How well do first-principles methods describe mullite-type Al5O6(BO3)?

Poisson's ratio
- calculated, DFT-r2SCAN: 0.29
- experiment: 0.258 (ceramic, 99% dense)